surface reaction CH₃CH₂I_ads → CH₂CH₂I_ads + H_ads on Ru(0001) with 9.8 × 10¹⁴ cm⁻² of preadsorbed O, A = 1.02 nm² by r²SCAN+rVV10//rev-vdW-DF2 (remark: the same calculation in rev-vdW-DF2 missed its lab check on clean surfaces' barriers; the barrier may be too high, as the path starts above the reactants' lowest state; any barrier to entering the layer is left out) -> apparent activation energy relative to the gas-phase reactant -0.28 eV
reaction Co(iPr-amd)2* → Co(iPr-amd)* + iPr-amd* on Si-terminated CoSi2(111) precovered with 6.1 Co per nm², 1.49 nm² cell, iPr-amd: N,N'-diisopropylacetamidinate by optB88-vdW//rev-vdW-DF2 (remark: the same calculation in rev-vdW-DF2 missed its lab check on clean surfaces' barriers; DFT didn't follow the whole path) -> apparent activation energy relative to the gas-phase reactant -3.56 eV
the reaction TiBr4* → TiBr3* + Br* on Al-terminated γ-TiAl(110) precovered with 8.8 CH3 per nm², 1.37 nm² cell by rev-vdW-DF2 (remark: this method missed its lab check on clean surfaces' barriers; the surface itself rearranges; counts from the reactant's rearranged layer; the top may be too high, as its layer is in a higher form than the reactant's; the search may have missed a lower arrangement of the layer; may include a further rebuilding of the surface; the layer is metastable; only an estimate, as no saddle converged) -> apparent activation energy relative to the gas-phase reactant 0.34 eV
reaction Cu(P(CH3)3)(Cp)* → Cu(P(CH3)3)* + (Cp)* on Al-terminated θ-CuAl2(001) precovered with 21.9 Cu per nm², A = 1.83 nm² by r²SCAN+rVV10//rev-vdW-DF2 (remark: the same calculation in rev-vdW-DF2 missed its lab check on clean surfaces' barriers; the layer has a lower arrangement that the search missed; the saddle has no imaginary mode on a rigid slab; the layer is metastable) -> apparent activation energy relative to the gas-phase reactant -3.10 eV, ΔETS relative to the clean surface (gas-phase reference for both) -1.38 eV
surface reaction NH₃_ads → NH₂_ads + H_ads on Mo(110) with 6.2 × 10¹⁴ cm⁻² of preadsorbed I, A = 1.12 nm² by rev-vdW-DF2 (remark: this method missed its lab check on clean surfaces' barriers; any barrier to entering the layer is left out) -> apparent activation energy relative to the gas-phase reactant 0.12 eV
the reaction Ni(iPr-amd)2* → Ni(CH3CH(CH2)NC(CH3)NCH(CH3)CH3)(iPr-amd)* + H* on Al/Ni-terminated NiAl(110) precovered with 1.8 CH3CH(CH2)CH3 per nm², 1.64 nm² cell, iPr-amd: N,N'-diisopropylacetamidinate by r²SCAN+rVV10//rev-vdW-DF2 (remark: the same calculation in rev-vdW-DF2 missed its lab check on clean surfaces' barriers; any barrier to entering the layer is left out) -> apparent activation energy relative to the gas-phase reactant -0.82 eV
HCHO(a) → CH₂(a) + O(a) on Rh(111) precovered with 1.3 hexafluoroacetylacetonato ligands/nm², 1.57 nm² cell, hfac: hexafluoroacetylacetonate by r²SCAN+rVV10//rev-vdW-DF2 (remark: the same calculation in rev-vdW-DF2 missed its lab check on clean surfaces' barriers; any barrier to entering the layer is left out; the slab's lower magnetic state isn't used) -> apparent activation energy relative to the gas-phase reactant -0.30 eV
HCHO* dissociation to HCO* + H* on PF₃/Ir(111) with 2.9 PF₃ species/nm², A = 1.03 nm² by rev-vdW-DF2 (remark: this method missed its lab check on clean surfaces' barriers; any barrier to entering the layer is left out; the saddle is mainly another motion than the bond's breaking) -> apparent activation energy relative to the gas-phase reactant -0.94 eV
SiH₂I₂* → SiH₂I* + I* on the Si-terminated Mo₃Si(110) surface with 3.0 CO/nm² preadsorbed, A = 1.35 nm² by rev-vdW-DF2 (remark: this method missed its lab check on clean surfaces' barriers) -> apparent activation energy relative to the gas-phase reactant -1.65 eV, ΔETS relative to the clean surface (gas-phase reference for both) 0.07 eV
the reaction W(CH3)6* → W(CH2)(CH3)5* + H* on Si-terminated tetragonal WSi2(112) precovered with 6.4 Cl per nm², 1.24 nm² cell by r²SCAN+rVV10//rev-vdW-DF2 (remark: the same calculation in rev-vdW-DF2 missed its lab check on clean surfaces' barriers; the layer has a lower arrangement that the search missed; the surface itself rearranges; the layer rearranges into a higher form than its reference, and a lower one may exist; may include a further rebuilding of the surface; only an estimate, as no saddle converged) -> apparent activation energy relative to the gas-phase reactant 0.65 eV
AlH(CH₃)₂(ads) → AlH(CH₃)(ads) + CH₃(ads) on Al₃Ti(110) (Al termination, I precoverage 6.4 nm⁻²), A = 1.4 nm² by r²SCAN+rVV10//rev-vdW-DF2 (remark: the same calculation in rev-vdW-DF2 missed its lab check on clean surfaces' barriers; the layer has a lower arrangement that the search missed; the surface itself rearranges; counts from the reactant's rearranged layer; any barrier to entering the layer is left out) -> apparent activation energy relative to the gas-phase reactant -0.51 eV
the reaction Nb(CH3)3Cl2* → Nb(CH3)3Cl* + Cl* on Si-terminated NbSi2(10-12) precovered with 3.3 N(CH3)2 per nm², 1.53 nm² cell by r²SCAN+rVV10//rev-vdW-DF2 (remark: the same calculation in rev-vdW-DF2 missed its lab check on clean surfaces' barriers; the surface itself rearranges; the search may have missed a lower arrangement of the layer) -> apparent activation energy relative to the gas-phase reactant -0.64 eV, ΔETS relative to the clean surface (gas-phase reference for both) 0.77 eV
reaction Sc(Me-amd)Cp2* → ScCp2* + Me-amd* on Al/Sc-terminated Al3Sc(111) precovered with 10.3 Sc per nm², 2.03 nm² cell, Me-amd: N,N'-dimethylacetamidinate by r²SCAN+rVV10//rev-vdW-DF2 (remark: the same calculation in rev-vdW-DF2 missed its lab check on clean surfaces' barriers; the barrier may be far too high, as the path may not begin at the reactant's lowest pose) -> apparent activation energy relative to the gas-phase reactant -3.20 eV
decomposition of MoOCl₄* to MoCl₄* + O* over silicon-terminated tetragonal MoSi₂(112) with preadsorbed hydrogen (7.3 atoms/nm²), A = 1.24 nm² by RPBE//rev-vdW-DF2 (remark: the barrier may be too high, as the path starts above the reactants' lowest state; the surface itself rearranges; the layer rearranges into a higher form than its reference, and a lower one may exist; any barrier to entering the layer is left out) -> apparent activation energy relative to the gas-phase reactant 0.89 eV
TaBr₅* → TaBr₄* + Br* on I-precovered, Si-terminated TaSi₂(101̄2) (6.5 I/nm²), A = 1.53 nm² by rev-vdW-DF2 (remark: this method missed its lab check on clean surfaces' barriers; the surface itself rearranges; the layer rearranges into a higher form than its reference, and a lower one may exist; the search may have missed a lower arrangement of the layer; only an estimate, as no saddle converged) -> apparent activation energy relative to the gas-phase reactant 0.97 eV
reaction SiH₃Cl* → SiH₂Cl* + H* on Si-terminated PtSi(011) (axes b < a < c) precovered with 17.7 Pt per nm², A = 1.58 nm² by rev-vdW-DF2 (remark: this method missed its lab check on clean surfaces' barriers; the path may rise further; only an estimate, as no saddle converged; further bonds break past the saddle; the top lies below the separated reactants or products) -> apparent activation energy relative to the gas-phase reactant -0.62 eV